Crystal  Space group  Case  Method  Remark  Result
amorphous In2O3 (a-In2O3)  -  O atom (bonded to 3 In; 2.85 Å from the defect) at interstitial H (charge -1; as a hydroxyl; nearest metals In at 2.5 Å, In at 2.6 Å, In at 2.6 Å, In at 2.7 Å and In at 3.0 Å)  LAK on r²SCAN geometries  such values missed their lab check; a learned potential made the glass; it may ionize in a larger cell; metals trap two of the electrons, and in HSE06 such forms are almost never as stable as charge +1; includes a lasting rearrangement of the glass; the sign means little, as η is near 1  C_Q(¹⁷O) -3.64 MHz
gaseous SiHCl2I  -  name: dichloroiodosilane  G0W0@ωB97X-D3(BJ)//ωB97X-D3(BJ)  not checked against measurements  ionization energy of occupied level 9, counted from the highest, degenerate levels grouped 21.8 eV; ionization energy of occupied level 10, counted from the highest, degenerate levels grouped 25.6 eV; ionization energy of occupied level 11, counted from the highest, degenerate levels grouped 26.3 eV
layer of atomic O on the Ru/Si-terminated CsCl-type RuSi(110) surface  -  O areal density 9.6 atoms nm⁻²  RPBE on rescaled rev-vdW-DF2 geometries  the same calculation in rev-vdW-DF2 missed its lab check on pure metals; the layer reconstructs the surface, and other reconstructions may be lower; metastable, as a structure with another adatom moved lies lower  average adsorption energy per O atom relative to H2O(g) − H2(g), negative if exothermic 0.14 eV
aqueous conversion of [MoO(C5H7O2)(OH)2(H2O)] (distorted octahedral, doublet, ligand bound by 2 carbonyl O) to [MoO(C5H7O2)(OH)2] (square pyramidal, doublet, ligand bound by 2 carbonyl O)  -  balanced by liquid water; ligand, in any protonation state: acetylacetonate  LC-ωPBE-D3(BJ)/SMD//B3LYP-D4 with no outer waters  not checked against measurements  Gibbs energy change under standard-state conditions at 25 °C -6.5 kJ mol⁻¹
perovskite BaZrO3 with 1 Al for Zr and 1 Nb for Zr in 8 formula units  -  lowest arrangement found, stress-free, space group Pm-3m, pseudocubic axes a ≤ b ≤ c  PBEsol on r²SCAN+rVV10 geometries  not checked against measurements  mean O Born charge Z* parallel to a -2.92 e; mean Born effective charge Z*bb of O -2.92 e; avg. O Born effective charge (BEC, cc component) -2.92 e
amorphous In-Ga oxide (In:Ga = 2:1)  -  O atom (bonded to 2 In and 2 Ga; to 1 In and 2 Ga without the defect; 2.36 Å from the defect) at an O vacancy holding one H (charge -1; as H on metal; the missing O was bonded to 3 In and 1 Ga; nearest metals In at 1.9 Å, Ga at 2.1 Å, In at 2.1 Å, In at 2.6 Å and In at 3.3 Å)  HSE06 on r²SCAN geometries  such values missed their lab check; a learned potential made the glass; the structure isn't a minimum in HSE06; it may ionize in a larger cell; metals trap two of the electrons, and in HSE06 such forms are almost never as stable as charge +1  C_Q(¹⁷O) 1.94 MHz
amorphous In-Ga-Zn oxide (In:Ga:Zn = 5:1:6)  -  O atom (neighbours Zn at 1.83 Å (which has 3 O), Zn at 1.89 Å (4 O), Zn at 2.00 Å (4 O); 2.74 Å from the defect) at an O vacancy (charge +1; the missing O was bonded to 2 In and 2 Zn; nearest metals Zn at 2.1 Å, In at 2.1 Å, Zn at 2.2 Å, In at 2.3 Å and Ga at 3.7 Å)  LAK on r²SCAN geometries  not checked against measurements; a learned potential made the glass; the structure isn't a minimum in HSE06; it may ionize in a larger cell; this form is never the stable one in HSE06  ¹⁷O a_iso -52.0 MHz; ¹⁷O hyperfine coupling Axx (smallest-magnitude principal value) -45.3 MHz; principal value of A(¹⁷O) with the second-largest magnitude -45.5 MHz; largest-magnitude principal component of the oxygen-17 hyperfine interaction -65.0 MHz
Al  Fm-3m  adsorbed atomic N on the (111) surface, unreconstructed, with the B step (close-packed, with a triangular microfacet), on the vicinal (332) surface with terraces 13.1 Å wide, one N per 8.5 Å of step, with N in the terrace's middle, in an fcc hollow, bonded to 3 Al of the terrace  DFT (PBEsol)  converged only to about 0.04 eV  WF shift vs. the pristine surface 0.10 eV
anatase O2Ti  -  Ti vacancy (V_{Ti}), total magnetic moment 1 μB for q = -1 and 0 μB for q = -2, metastable configuration at q = -1  HISS  one charge is never the lowest (negative U); such barriers missed their lab check, and real ones can be far lower  electron capture barrier Eb (classical, CCD, initial charge state q = -1) 0.00 eV; Marcus barrier for electron capture in charge state -1 0.00 eV
isolated Cr atom on free-standing monolayer 1H-MoS2 stretched biaxially by 6%, with two closest-spaced S vacancies on opposite faces  -  -  r²SCAN+rVV10  this method missed its lab check  binding strength at the deepest site, measured from the isolated atom (positive if bound) 3.57 eV; energy at the penetration transition state, referenced to the free atom -2.62 eV; energy at the most stable site relative to bulk Cr 0.18 eV; energy of the penetration transition state referenced to bulk Cr 1.13 eV; energy change from an adatom on the pristine sheet to the most stable site -1.37 eV; relative energy of the pass-through transition state (zero: adatom on pristine sheet) -0.42 eV
Ir at the [001] Σ13 (510) symmetric tilt grain boundary in bcc Mo  -  Mo substitutional site, 3.0 Å off the boundary plane, 1 solute/0.76 nm²  DFT (r2SCAN)  this method missed its lab check  segregation energy ΔE_seg from a bulk Mo substitutional site (negative if bound) -0.35 eV
first intermediate in the aqueous oxidation of the Ga-P bond of Ga(OH)2(H2O)-PH2 (a cluster model of GaP) by H2O2 with H3O⁺  -  3 further explicit waters, etchant at 1 mol/L, its parts already together, multistep oxidation; at this point: with the bond whole and no new group other than water on the metal  ωB97M-V/SMD//B3LYP-D4  -  Ga-P Wiberg bond order (bond to the leaving group) 0.67; IAO charge on the central Ga atom 1.18 e; IAO charge on the leaving P 0.32 e